{"formula": "CoRhS4", "sg": "P21/c", "xc": "HSE06", "calculated bandgap [eV]": 0.00}
{"formula": "Na2LiTaSe4", "sg": "P-42m", "xc": "HSE06", "calculated bandgap [eV]": 3.49}
{"formula": "Sc6TiS8", "sg": "Fm-3m", "xc": "HSE06", "calculated bandgap [eV]": 0.00}
{"formula": "CsK2VBr8", "sg": "P2/m", "xc": "HSE06", "calculated bandgap [eV]": 0.00}
{"formula": "LiCaP3O9", "sg": "P-1", "xc": "r²SCAN", "calculated bandgap [eV]": 6.56}
{"formula": "C5H3NI2", "sg": "Fmm2", "xc": "r2SCAN+rVV10", "calculated bandgap [eV]": 3.12}
{"formula": "Zn2SiTe4", "sg": "I-42m", "xc": "HSE06", "calculated bandgap [eV]": 1.96}
{"formula": "PaSBr3", "sg": "C2/m", "xc": "HSE06", "calculated bandgap [eV]": 2.64}
{"formula": "YSi3N5", "sg": "P212121", "xc": "HSE06", "calculated bandgap [eV]": 5.14}
{"formula": "GdS2", "sg": "P21/c", "xc": "HSE06", "calculated bandgap [eV]": 1.13}
{"formula": "LiPb2CeS4", "sg": "P2/m", "xc": "r²SCAN", "calculated bandgap [eV]": 0.90}
{"formula": "YMgPd4", "sg": "F-43m", "xc": "r²SCAN", "calculated bandgap [eV]": 0.00}
{"formula": "Bi4As2S3", "sg": "P-3m1", "xc": "GW (G0W0@r2SCAN)", "calculated bandgap [eV]": 0.91}
{"formula": "Rb2InVBr6", "sg": "I4/m", "xc": "HSE06", "calculated bandgap [eV]": 0.42}
{"formula": "YInSn", "sg": "P3m1", "xc": "HSE06", "calculated bandgap [eV]": 0.00}
{"formula": "ZnBeI4", "sg": "I222", "xc": "r2SCAN+rVV10", "calculated bandgap [eV]": 3.42}
{"formula": "RbAgZrSe2S", "sg": "P21/m", "xc": "HSE06", "calculated bandgap [eV]": 1.15}
{"formula": "SrSnS2", "sg": "Pmn21", "xc": "HSE06", "calculated bandgap [eV]": 1.08}
{"formula": "W2Mo5", "sg": "R-3m", "xc": "r²SCAN", "calculated bandgap [eV]": 0.00}
{"formula": "C4H6N10", "sg": "P21/c", "xc": "r2SCAN+rVV10", "calculated bandgap [eV]": 1.59}
{"formula": "YbCo2Ge2", "sg": "I4/mmm", "xc": "HSE06", "calculated bandgap [eV]": 0.00}
{"formula": "HfTiW4", "sg": "F-43m", "xc": "r²SCAN", "calculated bandgap [eV]": 0.00}
{"formula": "C14H12CuN2O8S2", "sg": "P-1", "xc": "HSE06", "calculated bandgap [eV]": 3.80}
{"formula": "BaZnO2", "sg": "P3121", "xc": "HSE06", "calculated bandgap [eV]": 3.94}
{"formula": "PtC4N2H16Cl6", "sg": "Immm", "xc": "HSE06", "calculated bandgap [eV]": 3.58}
{"formula": "Mg2MnTe3", "sg": "Cc", "xc": "HSE06", "calculated bandgap [eV]": 3.23}
{"formula": "NaGe2N3", "sg": "Cmc21", "xc": "GW (G0W0@r2SCAN)", "calculated bandgap [eV]": 4.39}
{"formula": "ScCuGe", "sg": "P63/mmc", "xc": "HSE06", "calculated bandgap [eV]": 0.00}
{"formula": "TiCuZn", "sg": "P-62m", "xc": "r²SCAN", "calculated bandgap [eV]": 0.00}
{"formula": "C7H14Cl2O3", "sg": "Pmn21", "xc": "r2SCAN+rVV10", "calculated bandgap [eV]": 5.07}
{"formula": "Dy4Ir7Ge6", "sg": "Im-3m", "xc": "r²SCAN", "remark": "4f levels left out", "calculated bandgap [eV]": 0.00}
{"formula": "LiBiIn2Cl6", "sg": "P21/c", "xc": "r2SCAN+rVV10", "calculated bandgap [eV]": 3.14}